HISS predicts that a Ga dangling bond (backed by three As) with added Cl near the interface of Al2O3 on In0.5Ga0.5As(110) (0.8 Å into the In0.5Ga0.5As from interface 2, the lower (110) face of In0.5Ga0.5As against Al2O3) (remark: one site in one model; the site was built around H, so may be tight; a lower structure may be missing; the passivant also bonds to other atoms; includes a wider rearrangement of the stack; not checked against measurements) has an energy released on binding a free Cl atom, with the defect in charge state 0 both before and after of 4.78 eV, a binding energy relative to an isolated Cl atom (positive if bound) with the Fermi level at the valence band maximum of In0.5Ga0.5As of 3.35 eV, an E_bind(Cl) (isolated-atom reference, exothermic positive, EF at midgap of In0.5Ga0.5As) of 3.77 eV and a chlorine binding energy referenced to the isolated atom in the n-type limit (Fermi energy at the CBM of In0.5Ga0.5As, positive if favorable) of 4.18 eV.

HISS predicts that the oxygen vacancy complexed with chlorine in the vicinity of the interface of amorphous Al2O3 with bixbyite-type In2O3(001) (1.2 Å into the amorphous Al2O3 from interface 1) (remark: one site in one model; a lower structure may be missing; not checked against measurements) has a binding energy EB of Cl (free-atom reference, εF = E_VBM of cubic bixbyite In2O3, positive for exothermic binding) of -0.15 eV, a Cl removal energy referenced to the free atom at EF = (Ec + Ev)/2 of bixbyite In2O3 (positive if bound) of 1.63 eV and a Cl binding energy Eb (free-atom reference, positive if bound, EF at the bixbyite In2O3 CBM) of 3.40 eV.

HSE gives a Si dangling bond (backed by three N) with added Cl near the interface of SiO2 on Si3N4 (6.8 Å into the amorphous Si3N4 from interface 1) (remark: one site in one model; the site was built around H, so may be tight; a lower structure may be missing; not checked against measurements) an energy released on binding a free Cl atom, with the defect in charge state +1 both before and after of 0.15 eV, a Cl binding energy with EF at midgap of a-Si3N4 (free-atom reference, positive = bound) of 2.15 eV and a dissociation energy for release of a free Cl atom, EF = E_CBM of a-Si3N4 of 2.40 eV.

HSE gives an O vacancy with added Cl near the interface of amorphous HfO2 on amorphous In3GaZn2O8 (0.1 Å into the amorphous HfO2 from interface 1) (remark: one site in one model; a lower structure may be missing; not checked against measurements) a detachment energy of chlorine as a free atom when the Fermi level lies at the valence band edge of amorphous In3GaZn2O8 of -0.35 eV, a Cl binding energy with EF at midgap of a-In3GaZn2O8 (free-atom reference, positive = bound) of 0.78 eV and a dissociation energy for release of a free Cl atom, EF = E_CBM of a-In3GaZn2O8 of 1.91 eV.

HISS predicts that near-interfacial V_O defect with one Cl atom added, a-Al2O3 on a-InGaZnO4 (0.6 Å into the amorphous Al2O3 from interface 1) (remark: one site in one model; a lower structure may be missing; not checked against measurements) has a detachment energy of chlorine as a free atom when the Fermi level lies at the valence band edge of amorphous InGaZnO4 of -1.19 eV, a Cl binding energy with EF at midgap of a-InGaZnO4 (free-atom reference, positive = bound) of 0.59 eV and a dissociation energy for release of a free Cl atom, EF = E_CBM of a-InGaZnO4 of 2.37 eV.

HSE predicts that a Ga dangling bond (backed by three N) with added Cl near the interface of Al2SiO5 on GaN(0001) (0.8 Å into the GaN from interface 1, the Ga face, (0001), of GaN against Al2SiO5) (remark: one site in one model; the site was built around H, so may be tight; a lower structure may be missing; the passivant also bonds to other atoms; includes a wider rearrangement of the stack; not checked against measurements) has a binding energy relative to an isolated Cl atom (positive if bound) with the Fermi level at the valence band maximum of GaN of 0.73 eV.

HISS gives an O vacancy with added Cl near the interface of amorphous HfO2 on amorphous In2O3 (0.0 Å into the amorphous HfO2 from interface 1) (remark: one site in one model; a lower structure may be missing; not checked against measurements) a detachment energy of chlorine as a free atom when the Fermi level lies at the valence band edge of amorphous In2O3 of -0.44 eV, a Cl binding energy with EF at midgap of a-In2O3 (free-atom reference, positive = bound) of 1.04 eV and a dissociation energy for release of a free Cl atom, EF = E_CBM of a-In2O3 of 2.52 eV.

HSE predicts that near-interfacial V_O defect with one Cl atom added, a-SiO2 on a-InGaZnO4 (6.4 Å into the amorphous InGaZnO4 from interface 1) (remark: one site in one model; a nearby site is lower; a lower state of another sort isn't counted; a lower structure may be missing; not checked against measurements) has a detachment energy of chlorine as a free atom when the Fermi level lies at the valence band edge of amorphous InGaZnO4 of 0.61 eV, a Cl binding energy with EF at midgap of a-InGaZnO4 (free-atom reference, positive = bound) of 1.92 eV and a dissociation energy for release of a free Cl atom, EF = E_CBM of a-InGaZnO4 of 3.23 eV.

HSE gives near-interfacial V_O defect with one Cl atom added, a-HfO2 on a-InGaZn4O7 (0.2 Å into the amorphous HfO2 from interface 1) (remark: one site in one model; the defect moves or rebonds away from this site; a lower structure may be missing; not checked against measurements) a detachment energy of chlorine as a free atom when the Fermi level lies at the valence band edge of amorphous InGaZn4O7 of -1.15 eV, a Cl binding energy with EF at midgap of a-InGaZn4O7 (free-atom reference, positive = bound) of 0.09 eV and a dissociation energy for release of a free Cl atom, EF = E_CBM of a-InGaZn4O7 of 1.33 eV.

HSE predicts that the (Ge)(O)(Si)Si• center plus Cl near the interface between HfO2/SiO2 and Si0.5Ge0.5(001) epitaxially strained to Si (0.6 Å into the Si0.5Ge0.5 from interface 1, the upper (001) face of Si0.5Ge0.5 against SiO2) (remark: one site in one model; the site was built around H, so may be tight; a lower structure may be missing; not checked against measurements) has an energy released on binding a free Cl atom, with the defect in charge state 0 both before and after of 3.80 eV, a binding energy relative to an isolated Cl atom (positive if bound) with the Fermi level at the valence band maximum of Si0.5Ge0.5 of 3.80 eV, an E_bind(Cl) (isolated-atom reference, exothermic positive, EF at midgap of Si0.5Ge0.5) of 3.80 eV and a chlorine binding energy referenced to the isolated atom in the n-type limit (Fermi energy at the CBM of Si0.5Ge0.5, positive if favorable) of 3.80 eV.

r²SCAN gives a Si dangling bond (backed by three Si, a model of the Pb1 centre) with added Cl near the interface of SiO2 on (001) silicon (0.7 Å into the Si from interface 2) (remark: one site in one model; the site was built around H, so may be tight; a lower structure may be missing; not checked against measurements) an energy released on binding a free Cl atom, with the defect in charge state 0 both before and after of 3.75 eV, a binding energy referenced to a single Cl atom in vacuum (p-type limit with EF at the Si VBM, positive for exothermic binding) of 3.75 eV, a chlorine binding energy referenced to the free atom for a Fermi level in the middle of the silicon band gap (positive when bound) of 3.75 eV and a BE relative to gas-phase atomic Cl (EC − EF = 0 in Si, positive = favorable binding) of 3.68 eV.

HISS predicts that Si_3≡Si• + Cl near the HfO2/Si(001) interface (0.6 Å into the Si from interface 1, the upper (001) face of Si against HfO2) (remark: one site in one model; a nearby site is lower; a lower state of another sort isn't counted; the site was built around H, so may be tight; a lower structure may be missing; not checked against measurements) has a binding energy referenced to a single Cl atom in vacuum (p-type limit with EF at the Si VBM, positive for exothermic binding) of 2.91 eV.

HSE predicts that a •Si≡C3 center with Cl added close to the SiO2/4H-SiC{0001} interface (0.8 Å into the 4H-SiC from interface 1, the Si face, (0001), of 4H-SiC against SiO2) (remark: one site in one model; the site was built around H, so may be tight; a lower structure may be missing; not checked against measurements) has an energy released on binding a free Cl atom, with the defect in charge state 0 both before and after of 2.85 eV, an E_bind relative to an isolated Cl atom (Fermi energy at the 4H-SiC VBM, positive for exothermic binding) of 1.13 eV, a binding energy relative to an isolated Cl atom with the Fermi level at midgap of 4H-SiC (positive = bound) of 2.70 eV and a binding energy relative to an isolated Cl atom with the Fermi level at the conduction band minimum of 4H-SiC (positive = bound) of 2.77 eV.

r²SCAN predicts that near-interfacial V_O defect with one Cl atom added, a-Al2O3 on a-In3GaZn2O8 (0.4 Å into the amorphous In3GaZn2O8 from interface 1) (remark: one site in one model; a lower structure may be missing; not checked against measurements) has a detachment energy of chlorine as a free atom when the Fermi level lies at the valence band edge of amorphous In3GaZn2O8 of 1.60 eV, a Cl binding energy with EF at midgap of a-In3GaZn2O8 (free-atom reference, positive = bound) of 2.19 eV and a dissociation energy for release of a free Cl atom, EF = E_CBM of a-In3GaZn2O8 of 2.78 eV.

r²SCAN gives an O vacancy with added Cl near the interface of orthorhombic Hf0.5Zr0.5O2(100) on amorphous SiO2 (0.3 Å into the orthorhombic Hf0.5Zr0.5O2 from interface 1) (remark: one site in one model; includes a wider rearrangement of the stack; not checked against measurements) an energy released on binding a free Cl atom, with the defect in charge state +2 both before and after of 0.37 eV, an energy released on binding a free Cl atom, with the defect in charge state +1 both before and after of 3.99 eV, an energy released on binding a free Cl atom, with the defect in charge state 0 both before and after of 1.97 eV, an energy released on binding a free Cl atom, with the defect in charge state -1 both before and after of 3.06 eV, a binding energy (positive if bound) relative to a free Cl atom (Fermi level at the VBM of orthorhombic Hf0.5Zr0.5O2) of 0.37 eV and a binding energy (positive if bound) relative to a free Cl atom (Fermi level at mid-gap of orthorhombic Hf0.5Zr0.5O2) of 2.45 eV.

HISS gives a Ga dangling bond (backed by three N) with added Cl near the interface of SiO2 on the polar faces of GaN (0.7 Å into the GaN from interface 1, the Ga face, (0001), of GaN against SiO2) (remark: one site in one model; the site was built around H, so may be tight; a lower structure may be missing; the passivant doesn't stay bonded at the defect; the defect moves or rebonds away from this site; not checked against measurements) a binding energy relative to an isolated Cl atom (positive if bound) with the Fermi level at the valence band maximum of GaN of 1.29 eV.